DFT results

vacuum-separated ZrO2 (100) slab containing 6 cation planes and constructed from the non-centrosymmetric orthorhombic structure (space group Pca2_1), polar axis: c, adsorbed HCl: 2 per face, cell area: 26 Å² / HSE06 on r²SCAN+rVV10 geometries (remark: not checked against measurements; the bare film is only metastable; sensitive to the arrangement of H) / change in ionisation energy from the bare film (from the bulk band edge, mean of both faces): 1.06 eV
a shorted capacitor of wurtzite Al0.86B0.14N (0001) between Al(111) electrodes, 8 cation planes thick, ordered alloy with zigzag chains of the rarer cation, fcc Al strained to fit the film, abrupt single-domain model, at the interface that the polarization points away from / r²SCAN+rVV10 (remark: not checked against measurements; the electrode is strained by up to 5.2%; an electrode reconstructed) / distance from the film's outermost cations to the electrode's first plane: 2.85 Å / buckling of the electrode's first plane: 1.87 Å / Bader charge of the nearer half of the electrode: 6.91 e/nm² / mean Bader charge of the film's outermost N: -2.38 e / greatest height of the film's N beyond its outermost cations: 0.70 Å